Computed values

According to transition-state theory on HSE06-D3(BJ)//r2SCAN+rVV10, (dimethylamino)dimethyl(octyl)silane adsorbed on amorphous SiO$_{2}$ surface with an OH density of 4.1 nm⁻² (lateral cell area: 2.90 nm²) (remark: not checked against measurements; crowded by its periodic images; one patch of a glass that a learned potential made; the slab has a lower form) has an Arrhenius activation energy of molecular desorption at 250 °C of 1.40 eV, a log10(k$_{des}$/s⁻¹) for molecular desorption at 150 °C of 3.3, a log10(k$_{des}$/s⁻¹) for molecular desorption at 250 °C of 6.5, a log10(k$_{des}$/s⁻¹) for molecular desorption at 350 °C of 8.7 and a log10(k$_{des}$/s⁻¹) for molecular desorption at 450 °C of 10.2.

At the transition-state theory on r2SCAN+rVV10 level, RuO4 adsorbed on a full inhibitor layer of trimethylamine (bound by NMe3 → C3H8N* + ½ H2; 3.2 per nm²) on clean Ru(0001) (lateral cell area: 1.57 nm²) (remark: not checked against measurements; with estimated vibrations) shows an Arrhenius activation energy of molecular desorption at 250 °C of 4.31 eV, a log10 of the pre-exponential factor for molecular desorption in s⁻¹ at 250 °C of 17.7, a log10(k$_{des}$/s⁻¹) for molecular desorption at 150 °C of -33.6, a log10(k$_{des}$/s⁻¹) for molecular desorption at 250 °C of -23.8 and a log10(k$_{des}$/s⁻¹) for molecular desorption at 350 °C of -17.1.

According to transition-state theory on rev-vdW-DF2//r2SCAN+rVV10, MoCl5 adsorbed on a full inhibitor layer of methanesulfonic acid (bound by MeSO3H → CH3SO3* + ½ H2; 6.1 per nm²) on bare W(110) (1.48 nm² cell) (remark: not checked against measurements; each molecule is taken to wait as the bound ion; the adsorbed precursor is ionized, so this holds only at about one per cell; with estimated vibrations) has an Arrhenius activation energy of molecular desorption at 400 °C of 1.50 eV, a log10(k$_{des}$/s⁻¹) for molecular desorption at 250 °C of 2.3, a log10(k$_{des}$/s⁻¹) for molecular desorption at 400 °C of 5.6 and a log10(k$_{des}$/s⁻¹) for molecular desorption at 550 °C of 7.6.

At the transition-state theory on optB88-vdW//r2SCAN+rVV10 level, tetrakis(dimethylamido)hafnium adsorbed on a full inhibitor layer of benzotriazole (bound by benzotriazole + NH2* → C6H4N3* + NH3; 3.4 per nm²), less one molecule per cell, on amorphous Si$_{3}$N$_{4}$ with 4.3 NH$_{2}$ and 4.3 NH per 100 Å² of surface (lateral cell area: 1.16 nm²) (remark: not checked against measurements; one patch of a glass that a learned potential made; the slab has a lower form; with estimated vibrations) shows an Arrhenius activation energy of molecular desorption at 250 °C of 1.26 eV, a log10(k$_{des}$/s⁻¹) for molecular desorption at 150 °C of 4.0, a log10(k$_{des}$/s⁻¹) for molecular desorption at 250 °C of 6.9 and a log10(k$_{des}$/s⁻¹) for molecular desorption at 350 °C of 8.9.